Crystal & Space group & System & Functional & Remark & Result \\
\hline
NbTiSi & I4mm, No. 107 & - & LDA & doubtful: it includes the strain energy of another functional's geometry & ΔE_f -0.48 eV atom⁻¹ \\
BaSiO3 & R-3m & -3% uniaxial strain along [1-100] & M05-2X & - & calculated smallest direct gap 9.536 eV \\
La2Y2PSbBi2 & P2/m, No. 10 & -2.4% (100) biaxial strain & PET-MAD-S 1.6 (machine-learned potential) & - & volume per atom 30.7 Å^3/atom \\
Zn5CdS4Se2 & P3m1, No. 156 & applied [0001]–[11-20] shear of +6.75% & HSE06 & - & calculated band gap 2.40 eV \\